Q: What does r²SCAN+rVV10 give for ZrSe2 under ZrSSe (S-Zr-Se from the bottom), AbC BaC-stacked bilayer (anion positions in capital letters, lowest plane first, strained to remove the lattice mismatch) (remark: not checked against measurements)?
A: The valence band maximum relative to the vacuum above (at Γ) is -6.028 eV, the share of the valence band maximum on layer 1 from the bottom is 99 %, the share of the valence band maximum on layer 2 from the bottom is 1 %, the conduction band minimum relative to the vacuum above (at M) is -5.297 eV, the share of the conduction band minimum on layer 1 from the bottom is 100 % and the share of the conduction band minimum on layer 2 from the bottom is 0.00 %.

Q: What does optB86b-vdW give for the GaSe/Al2Se3 heterobilayer with polar α-In2Se3-type Al2Se3 (1×1 on 1×1, polar layer lattice-matched by strain and polarized toward GaSe, contact on its tetrahedral side) (remark: not checked against measurements)?
A: The valence band maximum relative to the vacuum above is -4.952 eV and the conduction band minimum relative to the vacuum above is -4.007 eV.

Q: What does LDA give for a bilayer of H-WSeTe (Te-W-Se from the bottom) on H-WSeTe (Se-W-Te from the bottom) in AbA CbC stacking (stacking sequence read from the bottom up, capital letters denote anions) (remark: not checked against measurements)?
A: The valence band maximum relative to the vacuum above is -5.567 eV and the conduction band minimum relative to the vacuum above is -4.247 eV.

Task: estimate the r²SCAN+rVV10 result for an antiparallel bilayer of CdI2-type ZnBr2 on ZrS2 in AbC BaC stacking (sites lettered from the bottom, anions in capitals, strained to a common lattice) (remark: not checked against measurements).
Answer: valence band maximum relative to the vacuum above (at Γ) -6.776 eV, share of the valence band maximum on layer 1 from the bottom 100 %, share of the valence band maximum on layer 2 from the bottom 0.00 %, conduction band minimum relative to the vacuum above (at M) -5.198 eV, share of the conduction band minimum on layer 1 from the bottom 99 % and share of the conduction band minimum on layer 2 from the bottom 1 %

Q: What does HSE06 on r²SCAN+rVV10 geometries give for a bilayer of PtSSe (Se-Pt-S from the bottom) on H-MoTe2 in AbA CaB stacking (anion positions in capital letters, lowest plane first, strained to remove the lattice mismatch) (remark: not checked against measurements)?
A: The valence band maximum relative to the vacuum above (at K) is -6.055 eV, the share of the valence band maximum on layer 1 from the bottom is 99 %, the share of the valence band maximum on layer 2 from the bottom is 1 %, the conduction band minimum relative to the vacuum above (at 0.73 of the way from Γ to K) is -4.713 eV, the share of the conduction band minimum on layer 1 from the bottom is 11 % and the share of the conduction band minimum on layer 2 from the bottom is 89 %.

Q: What does r²SCAN+rVV10 give for 1L-TiOBr2 in the NbOI2-type phase (relaxed from a polar initial structure) (remark: not checked against measurements)?
A: The valence band maximum relative to the vacuum above (at Γ) is -7.041 eV and the conduction band minimum relative to the vacuum above (at Γ) is -5.405 eV.

Q: What does r²SCAN+rVV10 give for the AbC AbC-stacked SnSSe/ZrS2 heterobilayer with SnSSe on top, ordered S-Sn-Se from the bottom (anion positions in capital letters, lowest plane first, strained to remove the lattice mismatch) (remark: not checked against measurements)?
A: The valence band maximum relative to the vacuum above (at Γ) is -6.273 eV, the share of the valence band maximum on layer 1 from the bottom is 0.00 %, the share of the valence band maximum on layer 2 from the bottom is 100 %, the conduction band minimum relative to the vacuum above (at M) is -5.113 eV, the share of the conduction band minimum on layer 1 from the bottom is 48 % and the share of the conduction band minimum on layer 2 from the bottom is 52 %.

Task: estimate the optB86b-vdW result for a ZrSSe/HfSe2 van der Waals bilayer in AbC BcA stacking, upper ZrSSe layer with Se facing HfSe2, S facing vacuum and Zr in between (anion positions in capital letters, lowest plane first, strained to remove the lattice mismatch) (remark: not checked against measurements).
Answer: valence band maximum relative to the vacuum above -5.574 eV and conduction band minimum relative to the vacuum above -5.321 eV